First-principles data

When a loss peak (mostly the O-H stretch of weakly hydrogen-bonded OH bonded to Si) in the infrared difference spectrum (after less before, reacting groups only, field normal to the surface, 20 cm-1 line width) of the step Mg-O-H* + HfCl4 → Mg-O-HfCl3* + HCl (earlier: MgCp2 binds at O-H and loses Cp as CpH, then H2O replaces the grafted group's Cp with OH, releasing CpH) on OH-terminated α-cristobalite SiO2(101) with 4.9 single Si-OH groups per nm² (1.6 nm² per periodic cell) is calculated with r2SCAN+rVV10 (remark: such values missed their lab check in r2SCAN+rVV10; other bonds also changed, which the equation doesn't show; the product may have lower forms), the wave number (harmonic) is 3658 cm⁻¹. When the Ga–N complex (Ga_Zr–N_O) in baddeleyite (ZrO2) (charge +4, at a 3-fold site of O, C1 symmetry, local vibrational mode: the 2nd highest of 3, mainly a stretch of O-N) is calculated with PBEsol at r2SCAN's lattice (remark: its lab check passed, but had no case like this; the structure may be metastable in r2SCAN), the wave number within the harmonic approximation is 1305 cm⁻¹.